First-principles data

| Crystal | Symmetry | Functional | Isotropic shear modulus [GPa] | Isotropic Young's modulus [GPa] | Isotropic transverse contraction ratio | C11 [GPa] | C12 [GPa] | C13 [GPa] |
|---|---|---|---|---|---|---|---|---|
| copper(II) metaarsenite (CuAs2O4) | No. 135 | optB86b-vdW | 12.1 | 32.5 | 0.344 | 34.9 | 30.0 | 18.7 |